Simulation summary

According to RPBE//rev-vdW-DF2, hexagonal MoP (remark: not checked against measurements) has a formation free energy at 200 °C with harmonic phonons, referenced to solid Mo and black phosphorus of -0.631 eV atom⁻¹, a formation free energy at 300 °C with harmonic phonons, referenced to solid Mo and black phosphorus of -0.625 eV atom⁻¹ and a formation free energy at 400 °C with harmonic phonons, referenced to solid Mo and black phosphorus of -0.620 eV atom⁻¹.

According to rev-vdW-DF2, B27 TiSi (remark: not checked against measurements) has a temperature-dependent free energy of formation evaluated at 200 °C in the harmonic approximation of -0.736 eV atom⁻¹, a temperature-dependent free energy of formation evaluated at 300 °C in the harmonic approximation of -0.731 eV atom⁻¹ and a temperature-dependent free energy of formation evaluated at 400 °C in the harmonic approximation of -0.726 eV atom⁻¹.

According to rev-vdW-DF2, CsCl-type RuSi (remark: not checked against measurements) has a temperature-dependent free energy of formation evaluated at 200 °C in the harmonic approximation of -0.584 eV atom⁻¹, a temperature-dependent free energy of formation evaluated at 300 °C in the harmonic approximation of -0.585 eV atom⁻¹ and a temperature-dependent free energy of formation evaluated at 400 °C in the harmonic approximation of -0.585 eV atom⁻¹.

According to optB88-vdW//rev-vdW-DF2, cubic NiP2 [Pa-3, no. 205] (remark: not checked against measurements) has a formation free energy at 200 °C with harmonic phonons, referenced to solid Ni and black phosphorus of -0.361 eV atom⁻¹, a formation free energy at 300 °C with harmonic phonons, referenced to solid Ni and black phosphorus of -0.356 eV atom⁻¹ and a formation free energy at 400 °C with harmonic phonons, referenced to solid Ni and black phosphorus of -0.351 eV atom⁻¹.

At the RPBE//rev-vdW-DF2 level, cubic SiP2 (remark: not checked against measurements) shows a formation free energy at 200 °C with harmonic phonons, referenced to solid Si and black phosphorus of -0.104 eV atom⁻¹, a formation free energy at 300 °C with harmonic phonons, referenced to solid Si and black phosphorus of -0.101 eV atom⁻¹ and a formation free energy at 400 °C with harmonic phonons, referenced to solid Si and black phosphorus of -0.099 eV atom⁻¹.

According to RPBE//rev-vdW-DF2, Ta3B4 [Immm, no. 71] (remark: not checked against measurements) has a temperature-dependent free energy of formation evaluated at 200 °C in the harmonic approximation of -0.756 eV atom⁻¹, a temperature-dependent free energy of formation evaluated at 300 °C in the harmonic approximation of -0.753 eV atom⁻¹ and a temperature-dependent free energy of formation evaluated at 400 °C in the harmonic approximation of -0.750 eV atom⁻¹.

At the optB88-vdW//rev-vdW-DF2 level, tetragonal WSi2 [I4/mmm, no. 139] (remark: not checked against measurements) shows a temperature-dependent free energy of formation evaluated at 200 °C in the harmonic approximation of -0.172 eV atom⁻¹, a temperature-dependent free energy of formation evaluated at 300 °C in the harmonic approximation of -0.171 eV atom⁻¹ and a temperature-dependent free energy of formation evaluated at 400 °C in the harmonic approximation of -0.169 eV atom⁻¹.

At the r2SCAN+rVV10//rev-vdW-DF2 level, ZrI3 [P6_3/mcm, no. 193] (remark: not checked against measurements; has imaginary modes) shows a ΔfG at T = 200 °C, harmonic, referenced to Zr(s) + I2(g) at p(I2) = 1 bar of -1.117 eV atom⁻¹, a ΔfG at T = 300 °C, harmonic, referenced to Zr(s) + I2(g) at p(I2) = 1 bar of -1.059 eV atom⁻¹ and a ΔfG at T = 400 °C, harmonic, referenced to Zr(s) + I2(g) at p(I2) = 1 bar of -1.001 eV atom⁻¹.